- HfCp2Me2 adsorbed on amorphous SiO2 with 4.1 F per nm², intact molecule, surface coverage 0.69 nm^-2: rev-vdW-DF2//r2SCAN+rVV10 (remark: not checked against measurements; one small patch, and a learned potential made the glass; the surface is metastable, as it has a lower form) adsorption energy, negative when adsorption is favourable -0.60 eV
- Mo(CO)6 on a clean silicon (100) surface, p(2×2) reconstruction with asymmetric (buckled) dimers, intact molecule, surface coverage 0.85 nm^-2: RPBE-D3//r2SCAN+rVV10 (remark: the same calculation in r2SCAN+rVV10 missed its lab check; at best metastable, as a reacted form is lower in r2SCAN+rVV10) adsorption energy, negative when adsorption is favourable -0.06 eV